Computed values

When substitutional aluminum on the tin site (AlSn) (next to 1 C) in monoclinic Sn2CGe (Cm, no. 8) (1 in 18) is calculated with RPBE, the average DOS within approximately ±0.4 eV of the Fermi level is 0.117 states/eV per atom. We ran GGA-PBEsol on the (10-10) facet of trigonal HfZr2N3 (P-3m1, no. 164) (8.3 Å film) and found that its average DOS within approximately ±0.2 eV of the Fermi level is 0.511 states/eV per atom.